tetragonal V6Ga2C [#139], (101) slab, slab thickness = 4.4 Å
functional: r2SCAN+SOC
remark: doubtful: it includes the strain energy of another functional's geometry
surface energy: 2.3 J/m²

NiAs-type TiSe [P63/mmc], (11-20) surface, 8.4 Å film
functional: HSE06
work function: 3.7 eV

CsCrTe2 [R3m], neutral Cr vacancy, 28-atom cell
functional: LDA
remark: doubtful: the moment doesn't fit the electron count, so bands are partly filled on this k-mesh
theoretical widest gap near the Fermi level: 0.326 eV
theoretical gap between filled and empty levels: 0.000 eV

triclinic TiVWFe5Co4 [#1]
functional: PET-OMat-S (machine-learned potential)
shear modulus (Hill average): 63.14 GPa
Young's modulus (Hill average): 148.1 GPa
highest zone-centre vibration of the computed cell: 313.4 cm⁻¹
energy of mixing from TiVWCo9 and TiVWFe9 in the R3m structure: 2.595 meV/atom
Poisson's ratio (Hill average): 0.172
longitudinal speed of sound in a polycrystal: 4.080 km/s

Ge2Si [C2], neutral Ge vacancy (site 4 of 4), 24-atom cell, Si-rich
functional: r²SCAN
defect formation energy: 3.0 eV

hexagonal Nb2CuAl3 [#194], (10-10) slab, slab thickness = 4.4 Å
functional: HSE06
density of states within about 0.2 eV of the Fermi level: 0.678 states/eV per atom

tetragonal IrCo2Ni [#123]
functional: r²SCAN
density of states within about 0.4 eV of the Fermi level: 0.843 states/eV per atom
spin polarisation near the Fermi level: -41.24 %
largest spin moment on one atom: 2.120 μB

tetragonal Al2GeSe [#122]
functional: PET-OMAD-S+D3(BJ) (machine-learned potential)
volume: 23 Å³ per atom

orthorhombic PdAu3 [#25], neutral O interstitial, gold-rich, 32 atoms/cell
functional: MACE-MPA-0 (machine-learned potential)
defect formation energy: 1.3 eV

tetragonal RbNaS [#129], (100) slab, slab thickness = 9.3 Å
functional: r²SCAN
electron affinity: 1.2 eV

tetragonal CrIr [#123], (101) slab, slab thickness = 6.4 Å
functional: r²SCAN
remark: doubtful
surface energy: 2.0 J/m²

trigonal Sc3In2GaN6 [#164], neutral N vacancy (next to 6 Sc), calculated in a cell of 36 atoms
functional: HSE06
theoretical gap between filled and empty levels: 0.000 eV